At the DFT (r2SCAN) level, Ti5Nb3N10 [Amm2] shows an average surface energy γ_avg of the Wulff particle of 1.10 J/m2, a Wulff area fraction of the main facet family of 42 %, a flatness of the crystal's equilibrium form of 1.4, an equilibrium crystal shape (ECS) elongation of 1.13, a degree of sphericity of the equilibrium crystal habit of 0.80 and an E_form (5 nm NP) of -1.397 eV atom⁻¹.
According to DFT (r2SCAN), NaCu₄Rh₈O₁₆ [P6̄m2] has an average surface energy γ_avg of the Wulff particle of 0.49 J/m2, a Wulff area fraction of the main facet family of 71 %, a flatness of the crystal's equilibrium form of 4.88, an equilibrium crystal shape (ECS) elongation of 1 and an E_form (5 nm NP) of -0.800 eV atom⁻¹.
According to DFT (r2SCAN), Na2WO4 [P-1] has an average surface energy γ_avg of the Wulff particle of 0.33 J/m2, a Wulff area fraction of the main facet family of 34 %, a flatness of the crystal's equilibrium form of 1.39, an equilibrium crystal shape (ECS) elongation of 1.04, a degree of sphericity of the equilibrium crystal habit of 0.88 and an E_form (5 nm NP) of -2.264 eV atom⁻¹.
According to r2SCAN+D4, Hf₂C [R3̄m] has an average surface energy γ_avg of the Wulff particle of 2.15 J/m2, a flatness of the crystal's equilibrium form of 1.27, an equilibrium crystal shape (ECS) elongation of 1 and an E_form (5 nm NP) of -0.446 eV atom⁻¹.
According to DFT (r2SCAN), KLaPd₂ [Pmmn] has an average surface energy γ_avg of the Wulff particle of 0.22 J/m2, a Wulff area fraction of the main facet family of 74 %, a flatness of the crystal's equilibrium form of 5.39, an equilibrium crystal shape (ECS) elongation of 1.04, a degree of sphericity of the equilibrium crystal habit of 0.59 and an E_form (5 nm NP) of -0.393 eV atom⁻¹.
At the DFT (r2SCAN) level, PrAlO3 [Pm-3m] shows an average surface energy γ_avg of the Wulff particle of 1.74 J/m2, a flatness of the crystal's equilibrium form of 1, an equilibrium crystal shape (ECS) elongation of 1, a degree of sphericity of the equilibrium crystal habit of 0.97 and an E_form (5 nm NP) of -3.401 eV atom⁻¹.
According to r2SCAN+rVV10, GeSe2 [P42/nmc] has an average surface energy γ_avg of the Wulff particle of 0.27 J/m2, a Wulff area fraction of the main facet family of 51 %, a flatness of the crystal's equilibrium form of 2.88, an equilibrium crystal shape (ECS) elongation of 1, a degree of sphericity of the equilibrium crystal habit of 0.77 and an E_form (5 nm NP) of -0.206 eV atom⁻¹.
According to DFT-PBEsol, La₂TeO₆ [P2₁2₁2₁] has an average surface energy γ_avg of the Wulff particle of 0.95 J/m2, a Wulff area fraction of the main facet family of 24 %, a flatness of the crystal's equilibrium form of 1.01, an equilibrium crystal shape (ECS) elongation of 1.06, a degree of sphericity of the equilibrium crystal habit of 0.94 and an E_form (5 nm NP) of -2.465 eV atom⁻¹.